Computed values

formula; space group; system; functional; remark; result
amorphous In-Ga-Zn oxide (In:Ga:Zn = 2:3:1); -; "O atom (bonded to 3 Ga; 3.82 Å from the defect) at an O vacancy (charge +2; the missing O was bonded to 1 In, 1 Ga and 1 Zn; nearest metals Zn at 2.3 Å, In at 2.4 Å, Ga at 2.6 Å, In at 3.0 Å and In at 3.2 Å)"; HSE06 on r²SCAN geometries; "such values missed their lab check; a learned potential made the glass; includes a lasting rearrangement of the glass"; C_Q (e²qQ/h) of ¹⁷O 5.14 MHz
La-doped polar orthorhombic (Pca2_1) Hf0.5Zr0.5O2 with La on 6.25% of cation sites, compensating vacancies on 1.56% and uncompensated vacancies on 1.56% of the O sites; -; stress-free, single Hf15Zr15La2O62 special quasirandom structure, collective polarization reversal through the Pbcm intermediate with oxygen crossing the cation planes; r²SCAN+rVV10; an electronic state is unsure; "V/N_cation at the transition state 33.38 Å³; calculated E_gap (at the transition state) 0.69 eV"
hydrogenated amorphous silicon, with 10% H (modelled as H12Si108); -; reaction Si-H + HBr → Si-Br + H2 of one molecule with one Si-H bond, at one 1.49 Å bond picked for a low transition state, with the attacked Si bonded to H at 1.49, Si at 2.37, Si at 2.42 and Si at 2.48 Å, and the leaving H to 1 Si; PBE0-D3(BJ) on r²SCAN+rVV10 geometries; "not checked against measurements; a learned potential made the glass; some cells of the glass have a lower form"; insertion energy of the intact molecule from the gas phase to a site beside the bond in the empty glass -0.27 eV
amorphous 4:1:1 indium-gallium-zinc oxide; -; O atom (bonded to 3 In at 2.03 to 2.13 Å) (the higher in coupling of 2 such), defect-free quenched configuration #7; r2SCAN; "such values missed their lab check; a learned potential made the glass"; "C_Q (e²qQ/h) of ¹⁷O 5.85 MHz; EFG asymmetry parameter η 0.22"
Ni(CH2CHCH2)2* → Ni(CH2CHCH2)(CH2CHCH)* + H* on Ni-precovered Al/Ni-terminated NiAl(110) (22.4 Ni/nm²); -; A = 0.94 nm²; rev-vdW-DF2; the surface itself rearranges; "C–H distance in the transition state, breaking bond 1.78 Å; absolute value of the transition-state imaginary frequency, frozen slab 595 cm^-1; net atomic Bader charges summed over the adsorbate in the transition state -0.35 e; ΔZPE‡ (forward) -0.10 eV"
missing O atom with S added, near the boundary of amorphous SiO2 on amorphous InGaZnO4; -; distance from interface 1 into the amorphous InGaZnO4: 1.3 Å; TASK; "one site in one model; a metastable level in HSE06; includes a wider rearrangement of the stack; an unsure charge correction; the same calculation in HSE06 missed its lab check"; (+4/+3) charge transition level above the VBM of amorphous InGaZnO4 1.43 eV
4H-SiC(000-1), otherwise H-terminated; -; reaction GeH4(g) → GeH3* + H* (dissociative adsorption) at two neighbouring top atoms (bare C and bare C), surface supercell of 0.98 nm²; RPBE//r²SCAN+rVV10; "r2SCAN+rVV10 missed its lab check on barriers; a lower path may exist; a spin crossing wasn't calculated; its electronic state is in doubt; the saddle covers only part of the step"; "forward reaction barrier from the adsorbed state 0.05 eV; transition-state energy relative to the separated reactants 0.19 eV; ΔE‡_rev 3.62 eV; overall reaction barrier, maximum energy rise from any state to a subsequent state 0.19 eV"
β-Ga2O3; C2/m; Zn on Ga's site next to Zn on Ga's site, in its lowest form at each charge; HSE06; "the pair may not be bound; its two charges lie on unlike sites or axes; not checked against measurements"; "charge-state transition level (-2/-1) referenced to the VBM 1.71 eV; pressure derivative of the (-1/-2) level position above the valence-band maximum -3 meV/GPa; ∂(E_CBM − ε(-1/-2))/∂P 49 meV/GPa"